Relaxed structures from a DFT study of a Si vacancy near the interface of SiO2 on the polar faces of 4H-SiC (model 4)

They can include metastable forms and reference structures, such as a clean host or a free molecule. Learned potentials proposed many of the starting structures, and made any amorphous part.

A periodic cell (C92H8O62Si117, charge +2), relaxed in r2SCAN:
279
Lattice="11.0972 0 0 -0.4268 11.089 0 -0.2095 -0.4619 25.8273" pbc="T T T"
O 2.816 8.799 0.182
C 8.915 4.142 0.622
C 7.229 9.972 0.629
C 9.754 1.157 0.712
C 6.751 1.948 0.682
C 0.789 3.33 0.728
C -0.011 6.306 0.722
C 10.497 9.309 0.727
C 1.563 0.192 0.837
C 3.761 2.537 0.817
C 5.956 4.716 0.786
C 3.002 5.539 0.753
C 8.162 7.082 0.774
C 5.194 7.708 0.811
C 4.278 10.736 0.757
Si 6.388 0.202 1.26
Si 8.464 2.409 1.302
Si 10.593 4.556 1.348
Si 8.936 10.522 1.282
Si 3.357 0.798 1.42
Si 0.329 1.633 1.389
Si 2.505 3.785 1.369
Si 7.672 5.336 1.352
Si 4.708 6.009 1.362
Si 1.645 6.522 1.394
Si 9.857 7.575 1.374
Si 6.86 8.252 1.371
Si 3.99 8.993 1.382
Si 5.466 3.054 1.506
C 0.503 10.058 1.482
C 0.724 9.828 2.972
C 6.363 0.146 3.187
C 0.357 1.636 3.244
C 8.478 2.371 3.207
C 10.606 4.58 3.228
C 7.636 5.315 3.242
C 4.668 6.023 3.247
C 1.657 6.787 3.194
C 9.775 7.533 3.24
C 6.789 8.279 3.248
C 3.776 8.987 3.213
C 8.898 10.493 3.176
C 3.365 0.867 3.276
C 5.487 3.073 3.336
C 2.502 3.826 3.251
Si 2.06 8.535 3.772
Si 10.161 9.26 3.829
Si 1.649 0.409 3.85
Si 9.745 1.132 3.863
Si 6.787 1.849 3.893
Si 3.78 2.591 3.921
Si 0.789 3.353 3.885
Si 8.902 4.08 3.88
Si 5.941 4.807 3.907
Si 2.968 5.539 3.879
Si -0.075 6.295 3.878
Si 8.057 7.036 3.882
Si 5.083 7.755 3.877
Si 7.198 10.005 3.857
Si 4.235 10.734 3.865
C 1.64 0.373 5.723
C 9.75 1.122 5.741
C 2.93 5.56 5.739
C -0.053 6.297 5.739
C 5.067 7.779 5.743
C 2.05 8.537 5.665
C 10.194 9.269 5.707
C 7.203 10.001 5.739
C 4.225 10.725 5.739
C 6.782 1.852 5.768
C 3.779 2.592 5.776
C 0.788 3.339 5.75
C 8.907 4.073 5.755
C 5.93 4.815 5.77
C 8.056 7.036 5.752
Si 11.033 -0.102 6.381
Si 8.054 0.625 6.412
Si 5.073 1.359 6.407
Si 2.068 2.109 6.391
Si 10.18 2.842 6.406
Si 7.206 3.578 6.416
Si 4.218 4.321 6.395
Si 1.222 5.06 6.385
Si 9.329 5.797 6.394
Si 6.343 6.542 6.4
Si 3.352 7.293 6.357
Si 0.363 8.03 6.367
Si 8.477 8.767 6.378
Si 5.501 9.501 6.399
Si 2.507 10.245 6.366
C 3.35 7.285 8.243
C -0.061 -0.103 8.264
C 8.053 0.623 8.297
C 5.071 1.355 8.292
C 2.069 2.112 8.267
C 10.182 2.836 8.296
C 7.206 3.577 8.301
C 4.214 4.316 8.262
C 1.221 5.058 8.255
C 9.328 5.794 8.271
C 6.331 6.539 8.276
C 0.366 8.025 8.254
C 8.478 8.762 8.262
C 5.498 9.499 8.289
C 2.507 10.239 8.252
Si 1.654 0.39 8.89
Si 9.752 1.109 8.943
Si 6.776 1.854 8.944
Si 3.785 2.592 8.897
Si 0.79 3.344 8.921
Si 8.914 4.073 8.943
Si 5.914 4.807 8.915
Si 2.932 5.545 8.877
Si -0.058 6.285 8.887
Si 8.04 7.03 8.892
Si 5.055 7.777 8.914
Si 2.079 8.515 8.888
Si 10.181 9.265 8.894
Si 7.207 9.991 8.937
Si 4.211 10.72 8.934
C 2.935 5.526 10.738
C 1.66 0.4 10.754
C 9.746 1.101 10.841
C 6.776 1.853 10.832
C 3.788 2.585 10.762
C 0.789 3.35 10.809
C 8.919 4.075 10.838
C 5.906 4.796 10.79
C -0.055 6.281 10.753
C 8.032 7.023 10.754
C 5.05 7.773 10.803
C 2.079 8.506 10.759
C 10.183 9.265 10.765
C 7.206 9.987 10.832
C 4.208 10.713 10.834
Si 9.757 7.522 11.333
Si 3.363 0.888 11.435
Si 0.365 1.615 11.416
Si 5.467 3.067 11.447
Si 2.52 3.797 11.417
Si 7.607 5.298 11.422
Si 4.62 6.036 11.399
Si 1.664 6.76 11.356
Si 6.77 8.259 11.433
Si 0.808 9.764 11.361
Si 6.348 0.128 11.48
Si 8.481 2.354 11.495
Si 10.624 4.592 11.501
Si 3.757 8.984 11.482
Si 8.912 10.454 11.518
C 9.749 7.515 13.149
C 1.697 6.702 13.195
C 0.848 9.808 13.202
C 0.349 1.617 13.271
C 2.631 3.673 13.318
C 7.567 5.28 13.302
C 4.596 6.033 13.268
C 6.777 8.246 13.322
C 6.347 0.126 13.375
C 3.399 1.035 13.352
C 8.462 2.364 13.413
C 5.313 3.016 13.362
C 10.651 4.612 13.504
C 3.736 8.982 13.454
C 8.919 10.421 13.538
C 3.776 2.581 13.783
Si 8.099 7.018 13.835
Si 1.665 0.426 13.88
Si 5.81 4.778 13.901
Si 2.927 5.465 13.886
Si 0.003 6.484 13.942
Si 5.085 7.71 13.938
Si 1.903 8.432 13.934
Si 10.35 9.11 13.946
Si 9.777 1.113 14.005
Si 6.732 1.862 14.016
Si 0.859 3.288 13.977
Si 8.862 4.117 14.03
Si 4.188 10.761 13.976
Si 7.136 9.942 14.06
H 3.759 2.596 14.877
C 0.384 8.017 15.158
O 8.434 6.972 15.447
O 1.486 0.448 15.527
O 5.628 4.887 15.528
O 2.777 5.428 15.517
O 10.042 1.213 15.637
O 6.927 1.902 15.647
O 0.876 3.017 15.621
O 5.351 7.493 15.552
O 4.25 10.68 15.618
O 8.596 4.345 15.653
O 6.764 9.862 15.684
Si 0.453 1.535 16.192
H 0.385 8.068 16.241
Si 8.434 5.736 16.506
Si 5.578 6.193 16.515
Si 5.45 10.205 16.609
Si 2.866 5.454 17.131
Si 6.726 1.828 17.248
O 7.015 6.01 17.3
O 9.745 5.721 17.445
O 4.269 6.24 17.479
O 6.248 0.336 17.596
O 5.526 2.848 17.588
O 1.406 6.026 17.58
O 4.877 9.165 17.734
O 0.524 1.439 17.785
O 3.181 4.063 17.907
O 8.017 2.002 18.233
Si -0.06 6.18 18.276
O -0.357 7.742 18.608
Si 4.458 3.393 18.66
Si 0.228 0.833 19.249
O 10.475 10.343 19.177
Si 4.68 9.539 19.307
O 3.769 2.225 19.501
O 4.079 -0.321 19.586
O -0.025 5.264 19.645
Si -0.009 8.927 19.645
O 5.367 4.281 19.699
Si 8.469 1.922 19.803
O 1.6 9.002 19.753
O 10.089 1.699 19.876
O 6.136 9.745 19.954
O 1.615 0.861 20.102
O 4.072 8.27 20.124
Si 3.236 0.906 20.213
O 2.214 6.451 20.26
O 7.905 3.337 20.418
Si 2.569 8.004 20.574
O 7.836 0.733 20.74
Si 1.039 5.473 20.82
Si 6.423 3.859 20.863
O -0.488 8.453 21.133
Si 7.034 10.304 21.147
O 8.363 9.427 21.345
O 1.77 4.167 21.456
O 5.784 2.583 21.628
O 8.542 6.775 21.72
O 3.609 1.053 21.807
O 6.537 5.114 21.887
Si 9.234 8.223 21.934
O 0.426 6.215 22.154
O 2.261 8.221 22.172
Si 4.552 2.132 22.536
O 6.272 10.017 22.578
Si 7.481 6.09 22.739
Si 2.459 4.377 22.92
O 3.765 3.474 22.999
Si 1.525 7.058 23.022
O 2.705 5.951 23.323
O 6.628 7.351 23.409
O 9.377 8.25 23.589
Si 6.138 8.893 23.737
O 5.19 1.518 23.916
O 8.273 5.156 23.87
O 7.671 2.531 24.04
O 10.15 3.17 24.103
O 1.468 3.975 24.124
O 4.538 8.842 24.09
O -0.215 10.177 24.1
O 1.168 1.432 24.25
O 2.392 10.45 24.24
O 0.726 7.681 24.297
Si 8.681 3.712 24.541
Si -0.539 8.681 24.599
Si 0.517 2.842 24.706
Si 1.397 -0.068 24.763
Si 6.282 2.273 24.84
Si 3.428 9.516 25.036
O 6.991 9.494 25.008
O 5.756 3.838 25.203
H 9.543 0.71 25.441
H 2.77 5.081 25.491
H -0.219 5.806 25.456
H 7.919 6.625 25.509
H 4.934 7.21 25.547
H 3.617 2.09 25.551

A periodic cell (C92H8O62Si117, charge +2), relaxed in r2SCAN:
279
Lattice="11.0972 0 0 -0.4268 11.089 0 -0.2095 -0.4619 25.8273" pbc="T T T"
C 8.868 4.135 0.633
C 9.71 1.157 0.721
C 6.693 1.903 0.737
C 0.734 3.348 0.728
C -0.009 6.344 0.743
C 5.096 7.74 0.714
C 10.472 9.324 0.715
C 7.209 9.979 0.662
C 4.175 10.748 0.678
C 1.534 0.205 0.826
C 3.695 2.555 0.829
C 5.897 4.696 0.762
C 2.929 5.532 0.764
C 8.107 7.088 0.765
O 2.337 8.295 0.858
Si 6.334 0.155 1.329
Si 8.432 2.405 1.329
Si 10.576 4.615 1.346
Si 7.622 5.335 1.335
Si 4.634 6.012 1.308
Si 1.714 6.802 1.329
Si 6.784 8.253 1.339
Si 3.805 8.946 1.295
Si 8.917 10.52 1.305
Si 3.288 0.826 1.427
Si 0.285 1.653 1.39
Si 2.447 3.836 1.372
Si 9.826 7.577 1.368
Si 5.398 3.059 1.525
C 0.471 10.07 1.486
C 0.682 9.854 2.972
C 6.327 0.149 3.214
C 0.324 1.651 3.245
C 8.444 2.38 3.22
C 10.572 4.599 3.228
C 7.595 5.322 3.226
C 4.632 6.045 3.212
C 1.628 6.812 3.205
C 9.744 7.546 3.236
C 6.752 8.286 3.221
C 3.77 9.034 3.179
C 8.87 10.503 3.19
C 3.333 0.878 3.275
C 5.448 3.085 3.343
C 2.462 3.844 3.255
Si 5.046 7.78 3.849
Si 2.049 8.542 3.768
Si 10.136 9.267 3.831
Si 1.613 0.421 3.852
Si 9.718 1.141 3.871
Si 6.753 1.864 3.901
Si 3.735 2.611 3.923
Si 0.753 3.374 3.882
Si 8.874 4.099 3.875
Si 5.899 4.832 3.895
Si 2.915 5.574 3.861
Si -0.076 6.316 3.866
Si 8.027 7.046 3.864
Si 7.171 10.003 3.859
Si 4.199 10.737 3.874
C 1.615 0.386 5.725
C 9.726 1.133 5.746
C 2.909 5.572 5.733
C -0.079 6.309 5.738
C 8.029 7.046 5.74
C 5.041 7.79 5.727
C 2.034 8.556 5.668
C 10.173 9.278 5.709
C 7.178 10.007 5.738
C 4.198 10.739 5.745
C 6.755 1.863 5.771
C 3.75 2.603 5.778
C 0.76 3.352 5.751
C 8.879 4.087 5.751
C 5.901 4.828 5.761
Si 11.01 -0.094 6.381
Si 8.03 0.633 6.41
Si 5.045 1.371 6.407
Si 2.04 2.122 6.391
Si 10.155 2.856 6.404
Si 7.18 3.594 6.41
Si 4.19 4.337 6.389
Si 1.2 5.075 6.379
Si 9.309 5.811 6.386
Si 6.316 6.555 6.389
Si 3.329 7.303 6.351
Si 0.346 8.039 6.362
Si 8.456 8.773 6.373
Si 5.474 9.508 6.394
Si 2.483 10.256 6.37
C 3.334 7.293 8.242
C 11.019 -0.095 8.265
C 8.034 0.63 8.296
C 5.052 1.363 8.293
C 2.05 2.12 8.268
C 10.162 2.845 8.296
C 7.187 3.587 8.298
C 4.197 4.324 8.26
C 1.204 5.067 8.254
C 9.31 5.804 8.268
C 6.313 6.548 8.271
C 0.351 8.033 8.253
C 8.46 8.769 8.26
C 5.479 9.506 8.287
C 2.489 10.248 8.257
Si 1.637 0.398 8.89
Si 9.735 1.117 8.939
Si 6.759 1.862 8.94
Si 3.767 2.601 8.895
Si 0.773 3.354 8.918
Si 8.896 4.083 8.938
Si 5.896 4.816 8.91
Si 2.915 5.553 8.874
Si -0.074 6.294 8.883
Si 8.022 7.037 8.887
Si 5.037 7.784 8.911
Si 2.064 8.521 8.887
Si 10.165 9.271 8.889
Si 7.19 9.997 8.932
Si 4.194 10.727 8.932
C 2.924 5.531 10.739
C 1.649 0.406 10.756
C 9.734 1.108 10.838
C 6.765 1.859 10.831
C 3.776 2.59 10.761
C 0.778 3.356 10.808
C 8.907 4.081 10.837
C 5.895 4.803 10.789
C -0.065 6.287 10.754
C 8.021 7.028 10.753
C 5.039 7.778 10.805
C 2.069 8.509 10.762
C 10.172 9.269 10.763
C 7.195 9.992 10.83
C 4.198 10.718 10.835
Si 9.746 7.526 11.331
Si 3.355 0.892 11.434
Si 0.355 1.621 11.414
Si 5.456 3.073 11.443
Si 2.509 3.802 11.415
Si 7.598 5.303 11.421
Si 4.609 6.04 11.399
Si 1.655 6.763 11.358
Si 6.761 8.262 11.431
Si 0.798 9.767 11.357
Si 6.339 0.133 11.476
Si 8.471 2.36 11.491
Si 10.614 4.597 11.497
Si 3.748 8.99 11.484
Si 8.903 10.46 11.51
C 9.744 7.518 13.148
C 1.695 6.702 13.202
C 0.843 9.807 13.198
C 0.345 1.619 13.27
C 2.624 3.674 13.317
C 7.564 5.283 13.305
C 4.592 6.035 13.271
C 6.774 8.248 13.323
C 6.346 0.131 13.374
C 3.397 1.036 13.354
C 8.458 2.367 13.413
C 5.307 3.019 13.359
C 10.647 4.614 13.505
C 3.733 8.986 13.464
C 8.918 10.424 13.527
C 3.771 2.583 13.782
Si 8.097 7.02 13.839
Si 1.663 0.424 13.869
Si 5.808 4.779 13.898
Si 2.926 5.461 13.89
Si -0.003 6.487 13.942
Si 5.083 7.711 13.941
Si 1.899 8.434 13.937
Si 10.345 9.113 13.941
Si 9.773 1.114 14
Si 6.727 1.868 14.009
Si 0.854 3.288 13.976
Si 8.861 4.12 14.029
Si 7.142 9.947 14.045
Si 4.191 10.765 13.982
H 3.754 2.599 14.876
C 0.376 8.021 15.159
O 1.49 0.437 15.518
O 5.639 4.878 15.528
O 2.796 5.395 15.527
O 8.442 6.969 15.453
O 10.042 1.203 15.637
O 6.918 1.923 15.645
O 0.875 3.007 15.624
O 5.357 7.484 15.555
O 4.28 10.693 15.629
O 8.611 4.346 15.659
O 6.801 9.874 15.676
Si 0.456 1.52 16.181
H 0.373 8.071 16.242
Si 8.448 5.734 16.513
Si 5.591 6.183 16.513
Si 5.497 10.221 16.602
Si 2.884 5.425 17.14
Si 6.75 1.85 17.245
O 7.025 6.002 17.305
O 9.749 5.716 17.472
O 4.286 6.212 17.488
O 6.302 0.347 17.601
O 5.548 2.86 17.619
O 1.42 5.997 17.58
O 4.962 9.147 17.714
O 0.548 1.393 17.774
O 3.191 4.045 17.953
O 8.048 2.067 18.22
Si -0.037 6.155 18.289
O -0.311 7.723 18.624
Si 4.468 3.365 18.694
Si 0.255 0.814 19.245
O 10.513 10.318 19.226
Si 4.722 9.496 19.28
O 3.811 2.171 19.528
O 3.663 10.711 19.496
O 0.023 5.237 19.66
Si 0.042 8.895 19.671
Si 8.515 1.942 19.777
O 5.346 4.196 19.803
O 1.651 8.971 19.788
O 10.138 1.731 19.852
O 6.141 9.734 19.986
O 1.646 0.838 20.098
O 4.122 8.227 20.094
Si 3.263 0.825 20.164
O 2.279 6.405 20.239
O 7.875 3.282 20.494
Si 2.63 7.952 20.577
O 7.935 0.696 20.654
Si 1.117 5.427 20.817
Si 6.407 3.813 20.966
Si 7.17 10.274 21.07
O -0.401 8.378 21.158
O 8.443 9.303 21.181
O 1.866 4.115 21.442
O 3.687 0.88 21.765
O 8.575 6.718 21.767
O 5.782 2.573 21.855
O 6.503 5.124 21.917
Si 9.299 8.162 21.919
O 0.527 6.158 22.165
O 2.377 8.14 22.187
Si 4.495 1.983 22.578
O 6.582 10.124 22.584
Si 7.459 6.098 22.765
Si 2.443 4.287 22.96
Si 1.624 6.994 23.049
O 3.628 3.207 23.161
O 2.791 5.851 23.34
O 6.627 7.421 23.386
O 9.433 8.252 23.572
Si 6.298 9.005 23.711
O 8.166 5.13 23.911
O 5.12 1.169 24.026
O 4.689 9.302 23.959
O -0.053 10.094 24.036
O 7.591 2.464 24.065
O 10.05 3.169 24.092
O 1.346 3.993 24.089
O 2.893 -0.308 24.189
O 1.004 1.443 24.238
O 0.806 7.63 24.308
Si 8.594 3.685 24.571
Si -0.465 8.644 24.597
Si 0.414 2.865 24.718
Si 3.955 10.526 24.685
Si 1.398 -0.018 24.762
Si 6.252 2.176 24.918
O 7.079 9.546 25.038
O 5.661 3.724 25.176
H 9.498 0.706 25.45
H 4.871 7.242 25.445
H 2.71 5.086 25.502
H -0.247 5.853 25.475
H 7.887 6.625 25.501
H 3.526 2.165 25.565

A periodic cell (C92H8O62Si117, charge +3, net moment 1 μB), relaxed in r2SCAN:
279
Lattice="11.0972 0 0 -0.4268 11.089 0 -0.2095 -0.4619 25.8273" pbc="T T T"
C 8.865 4.139 0.629
C 9.707 1.161 0.717
C 6.69 1.907 0.735
C 0.731 3.352 0.724
C -0.013 6.348 0.74
C 5.093 7.744 0.709
C 10.471 9.328 0.712
C 7.206 9.982 0.657
C 4.173 10.752 0.674
C 1.531 0.207 0.822
C 3.692 2.56 0.825
C 5.894 4.7 0.757
C 2.926 5.536 0.761
C 8.104 7.092 0.762
O 2.332 8.302 0.859
Si 6.332 0.159 1.323
Si 8.429 2.409 1.322
Si 10.572 4.619 1.338
Si 7.619 5.339 1.327
Si 4.631 6.017 1.3
Si 1.71 6.806 1.322
Si 6.781 8.257 1.332
Si 3.802 8.952 1.288
Si 8.914 10.524 1.297
Si 3.285 0.83 1.419
Si 0.282 1.657 1.383
Si 2.443 3.84 1.365
Si 9.823 7.581 1.362
Si 5.395 3.063 1.518
C 0.468 10.074 1.48
C 0.68 9.857 2.971
C 6.323 0.154 3.211
C 0.321 1.656 3.241
C 8.441 2.384 3.216
C 10.568 4.603 3.224
C 7.591 5.327 3.222
C 4.628 6.05 3.209
C 1.625 6.817 3.202
C 9.741 7.551 3.233
C 6.748 8.291 3.217
C 3.767 9.039 3.175
C 8.867 10.507 3.186
C 3.33 0.883 3.271
C 5.444 3.09 3.34
C 2.458 3.848 3.252
Si 1.609 0.425 3.843
Si 5.042 7.785 3.84
Si 2.044 8.549 3.756
Si 10.133 9.272 3.822
Si 7.167 10.007 3.85
Si 9.714 1.146 3.862
Si 6.75 1.869 3.892
Si 3.731 2.615 3.914
Si 0.75 3.378 3.873
Si 8.87 4.104 3.865
Si 5.895 4.836 3.885
Si 2.911 5.579 3.852
Si -0.079 6.321 3.857
Si 8.024 7.051 3.855
Si 4.195 10.742 3.865
C 1.612 0.391 5.721
C 9.722 1.138 5.742
C 0.756 3.357 5.747
C 8.876 4.091 5.748
C 2.905 5.577 5.73
C -0.083 6.314 5.734
C 8.025 7.051 5.737
C 5.037 7.795 5.724
C 2.03 8.561 5.664
C 10.169 9.283 5.706
C 7.175 10.011 5.735
C 4.194 10.744 5.742
C 6.752 1.868 5.767
C 3.747 2.608 5.775
C 5.897 4.833 5.758
Si 3.325 7.309 6.34
Si 11.007 -0.089 6.372
Si 8.027 0.638 6.4
Si 5.042 1.375 6.398
Si 2.036 2.127 6.381
Si 10.152 2.861 6.394
Si 7.176 3.598 6.4
Si 4.186 4.342 6.38
Si 1.196 5.08 6.37
Si 9.305 5.816 6.376
Si 6.313 6.559 6.379
Si 0.343 8.044 6.352
Si 8.454 8.777 6.363
Si 5.471 9.513 6.384
Si 2.479 10.26 6.36
C 3.329 7.299 8.239
C 0.347 8.039 8.249
C 11.015 -0.089 8.262
C 8.03 0.635 8.293
C 5.049 1.369 8.29
C 2.046 2.127 8.264
C 10.158 2.851 8.293
C 7.183 3.592 8.295
C 4.192 4.33 8.257
C 1.2 5.072 8.251
C 9.306 5.809 8.265
C 6.308 6.554 8.267
C 8.457 8.774 8.257
C 5.476 9.511 8.284
C 2.485 10.254 8.254
Si 1.633 0.405 8.881
Si 9.73 1.123 8.931
Si 6.754 1.869 8.932
Si 3.762 2.607 8.886
Si 0.768 3.361 8.91
Si 8.891 4.089 8.93
Si 5.891 4.822 8.901
Si 2.91 5.56 8.866
Si -0.079 6.301 8.875
Si 8.017 7.043 8.879
Si 5.032 7.789 8.902
Si 2.058 8.528 8.878
Si 10.161 9.277 8.88
Si 7.185 10.003 8.924
Si 4.19 10.733 8.923
C 2.921 5.534 10.736
C 8.018 7.032 10.75
C 1.647 0.41 10.753
C 9.732 1.112 10.836
C 6.764 1.863 10.828
C 3.774 2.595 10.758
C 0.775 3.361 10.806
C 8.905 4.085 10.835
C 5.892 4.806 10.786
C -0.067 6.29 10.752
C 5.036 7.781 10.802
C 2.067 8.513 10.76
C 10.17 9.274 10.76
C 7.193 9.996 10.828
C 4.196 10.721 10.832
Si 9.739 7.534 11.329
Si 3.351 0.901 11.432
Si 0.35 1.629 11.412
Si 5.45 3.079 11.441
Si 2.504 3.808 11.414
Si 7.59 5.309 11.42
Si 4.602 6.046 11.399
Si 1.649 6.771 11.358
Si 6.754 8.269 11.43
Si 0.793 9.776 11.356
Si 6.333 0.142 11.476
Si 8.466 2.367 11.491
Si 10.609 4.604 11.498
Si 3.742 8.996 11.483
Si 8.898 10.468 11.51
C 9.743 7.52 13.148
C 1.696 6.706 13.201
C 0.844 9.813 13.198
C 0.346 1.623 13.268
C 2.624 3.675 13.315
C 7.559 5.284 13.303
C 4.588 6.035 13.27
C 6.772 8.25 13.321
C 6.344 0.136 13.372
C 3.399 1.041 13.352
C 8.46 2.372 13.411
C 5.304 3.02 13.357
C 10.644 4.619 13.506
C 3.73 8.988 13.462
C 8.915 10.428 13.523
C 3.777 2.579 13.786
Si 8.101 7.017 13.848
Si 1.667 0.425 13.879
Si 5.81 4.777 13.908
Si 2.927 5.457 13.901
Si 5.087 7.705 13.949
Si 1.901 8.43 13.944
Si 9.78 1.114 14.009
Si 6.736 1.868 14.023
Si 0.859 3.286 13.985
Si 8.864 4.12 14.04
Si 0.002 6.485 13.951
Si 10.356 9.106 13.952
Si 4.194 10.761 13.992
Si 7.144 9.943 14.055
H 3.759 2.598 14.879
C 0.383 8.018 15.164
O 1.49 0.44 15.52
O 5.635 4.881 15.531
O 2.795 5.395 15.531
O 8.447 6.967 15.455
O 10.046 1.204 15.639
O 6.925 1.925 15.649
O 0.877 3.007 15.626
O 5.362 7.481 15.556
O 4.284 10.691 15.632
O 8.607 4.348 15.66
O 6.799 9.872 15.677
Si 0.459 1.522 16.197
H 0.379 8.065 16.247
Si 8.449 5.735 16.526
Si 5.587 6.183 16.525
Si 5.498 10.22 16.615
Si 2.879 5.425 17.151
Si 6.752 1.855 17.256
O 7.024 6.004 17.307
O 9.753 5.715 17.472
O 4.28 6.218 17.488
O 6.31 0.348 17.6
O 5.54 2.857 17.611
O 1.413 5.995 17.574
O 4.964 9.144 17.717
O 0.551 1.395 17.782
O 3.192 4.043 17.951
O 8.049 2.077 18.223
Si -0.038 6.158 18.3
O -0.31 7.728 18.616
Si 4.467 3.361 18.698
O 10.51 10.319 19.224
Si 0.254 0.814 19.257
Si 4.72 9.493 19.287
O 3.806 2.168 19.526
O 3.662 10.711 19.485
O 0.02 5.237 19.664
Si 0.04 8.896 19.672
Si 8.516 1.948 19.785
O 5.351 4.193 19.797
O 1.649 8.974 19.789
O 10.139 1.736 19.854
O 6.142 9.737 19.983
O 1.646 0.836 20.104
O 4.119 8.225 20.096
Si 3.263 0.82 20.166
O 2.271 6.407 20.234
O 7.876 3.288 20.497
Si 2.625 7.953 20.58
O 7.933 0.699 20.651
Si 1.115 5.427 20.822
Si 6.406 3.815 20.968
Si 7.17 10.277 21.07
O -0.406 8.371 21.152
O 8.443 9.308 21.182
O 1.868 4.116 21.441
O 3.694 0.873 21.763
O 8.567 6.72 21.762
O 5.781 2.572 21.851
O 6.495 5.127 21.916
Si 9.294 8.161 21.918
O 0.526 6.157 22.169
O 2.373 8.14 22.188
Si 4.495 1.981 22.576
O 6.576 10.129 22.582
Si 7.452 6.102 22.762
Si 2.446 4.287 22.959
Si 1.624 6.993 23.052
O 3.627 3.203 23.159
O 2.793 5.852 23.339
O 6.622 7.425 23.385
O 9.433 8.248 23.57
Si 6.294 9.008 23.707
O 8.159 5.135 23.91
O 5.121 1.167 24.024
O 4.685 9.304 23.957
O -0.054 10.094 24.03
O 7.59 2.466 24.062
O 10.048 3.179 24.088
O 1.349 3.994 24.089
O 2.891 -0.3 24.186
O 0.994 1.444 24.233
O 0.807 7.63 24.311
Si 8.59 3.69 24.565
Si -0.466 8.644 24.591
Si 0.411 2.87 24.711
Si 3.954 10.533 24.678
Si 1.394 -0.015 24.754
Si 6.25 2.178 24.913
O 7.075 9.552 25.034
O 5.657 3.726 25.173
H 9.495 0.711 25.445
H 4.869 7.247 25.44
H 2.704 5.09 25.498
H -0.252 5.857 25.472
H 7.884 6.629 25.497
H 3.522 2.17 25.561
